Task: estimate the DFT-PBEsol result for SrCN₂ (space group R-3m) (with the lattice vectors of CaCN₂).
Answer: electron effective mass 0.56 m_e

Q: What does DFT-PBEsol give for rutile TiO2 (space group P42/mnm) (remark: doubtful)?
A: The electron effective mass is 0.84 m_e.
When TiO2 (anatase, I41/amd) is measured, the electron mass is 1 m_e (single crystal).